DFT results

Crystal; Space group; Method; Result
Cr4V2O9; P-3c1; r2SCAN+U; "Cr 3d PDOS per atom integrated over occupied states 4.1; Cr 3d-band center vs. VBM (occupied states) -2.94 eV; V 3d PDOS per atom integrated over occupied states 3.1; V 3d-band center vs. VBM (occupied states) -2.21 eV; O 2p PDOS per atom integrated over occupied states 5.0; O 2p-band center vs. VBM (occupied states) -4.40 eV"
hexagonal ZrCoSn; P-62m; r²SCAN; "principal EFG component Vzz at the Zr site 3.37 ×10²¹ V/m²; EFG asymmetry (Zr) 0.69; Zr NQCC (absolute value) 14.3 MHz; position of the highest-frequency peak in the zirconium NQR spectrum 3.99 MHz; principal EFG component Vzz at the Sn site -4.45 ×10²¹ V/m²; EFG asymmetry (Sn) 0.10"